Computed values

Compound  Space group  Method  Remark  Result
CaY2Ru  P4/mmm  r²SCAN  -  volume 29 Å³ per atom
Na2AcYSe4  P2/m  PBEsol  -  calculated smallest direct gap 1.984 eV
Ag3AlGa2O6  C2/m  PBEsol  -  calculated smallest direct gap 1.117 eV
PbTe2  I4/mcm  LDA  without LO-TO splitting  highest zone-center phonon 165 cm⁻¹
CuInGe2O6  R3  PBEsol  -  elastic constant C33 232.2 GPa; elastic constant C44 74.82 GPa; Poisson's ratio (Hill average) 0.281; longitudinal speed of sound in a polycrystal 6.444 km/s; transverse speed of sound in a polycrystal 3.556 km/s; elastic Debye temperature 544.1 K
CdZn6S7  R3m  r²SCAN+D4  doubtful: it includes the strain energy of another functional's geometry  formation energy -1.0 eV per atom
Ag2CdZrSe2Te2  Fmm2  PET-OMAD-S (machine-learned potential)  -  bulk modulus 47 GPa
Pb2HgSn3Se6  C2/m  HSE06  -  calculated smallest direct gap 0.692 eV